B3LYP-D4/C-PCM predicts that InP cluster In(OH)2(H2O)-PH2, first transition state of aqueous In-P bond oxidation by H2O2 (2 further explicit waters, etchant at 1 mol/L, multistep oxidation; at this point: P-O forms, O-O breaks and H transfer) has an In-P bond distance (bond to the leaving group) of 2.536 Å and a magnitude of the unstable-mode frequency of 512 1/cm.